According to r²SCAN+rVV10, La₄SbP₃ (Pmmm) has a formation energy from the elements of -1.70 eV atom⁻¹. According to r²SCAN+rVV10, HfInTe₂ (P-3m1) has a formation energy from the elements of -0.64 eV atom⁻¹.